Simulation summary

| crystal | case | theory | remark | result |
|---|---|---|---|---|
| amorphous In-Ga-O with In:Ga = 3:1 | O atom (bonded to 3 In and 1 Ga at 1.95 to 2.30 Å), defect-free, quenched sample 4 | r2SCAN with semicore states | such values missed their lab check; a learned potential made the glass | quadrupole coupling C_Q of ¹⁷O -2.17 MHz |
| clean (10-10)-oriented AlN surface | O atom (bonded to H and O; donating an H bond to N) of intact adsorbed H2O2, coverage 1.08 per nm² | PBEsol ΔSCF on r2SCAN+rVV10 geometries | its lab check passed, but had no case like this; at best metastable, as a reacted form is lower; less sure, as electrons probably drifted into a level that the hole pulls down | core-level O 1s binding energy (from the vacuum level of the adsorbate-free surface, calibrated to one measured line) 537.16 eV |
| SiH2(NMe2)2 adsorbed on amorphous SiO2 with 4.1 OH per nm² | coverage 0.69 per nm², intact | r2SCAN+rVV10 | this method missed its lab check; one small patch, and a learned potential made the glass; the surface is metastable, as it has a lower form | adsorption energy (negative if bound) -1.03 eV |
| Sb_Sn point defect in unsupported puckered 2D SnSe | - | hybrid DFT (HSE06) | such sites, shapes and spins missed their lab check | net spin moment (charge -1) 0.0 μB; distance from the Sb atom to its nearest neighbour, Se (charge -1) 2.60 Å; Bader charge of the Sb atom (charge -1) 0.49 e; net spin moment (charge -2) 1 μB; distance from the Sb atom to its nearest neighbour, Se (charge -2) 2.59 Å; height of the Sb atom above the sheet's outer atomic plane (charge -2) 0.81 Å |